First-principles data

crystal & symmetry & case & theory & remark & result \\
\hline
MgZn$_5$O$_6$ & P3m1, #156 & neutral zinc vacancy (VZn) (site 3 of 5), 36 atoms per supercell, pure elements as reference & RPBE & doubtful: it includes the strain energy of another functional's geometry & defect formation energy 5.71 eV \\
cadmium diarsenide (CdAs$_2$) & I4$_1$22, #98 & neutral cadmium vacancy (VCd), supercell size: 24 atoms, chemical potential limit: Cd-rich & DFT-PBEsol & - & defect formation energy 2.01 eV \\
Sr$_2$WCrO$_6$ & P4/mmm, #123 & - & DFT (LDA) & - & net moment 0.22 μB/atom \\
Co$_4$Pd & Immm, #71 & - & DFT-PBE & - & energy of formation 0.05 eV/atom \\